DFT results

Crystal & Case & Theory & pre-kick mean S-Cu bond length to the surface [angstrom] & QTAIM charge of the kicked S atom prior to the kick [e] & Mean partial charge from Bader analysis on the copper attached to it before momentum transfer [e] \\
\hline
initially clean Cu(110) with 16.7 S atoms added per nm² & recoil ejection of S from the surface, kick along the outward normal to the S atom, which has 4 S-Cu bonds to the surface and is outermost, 0.72 nm² cell at 0 K & r2SCAN & 2.27 & -0.67 & 0.51 \\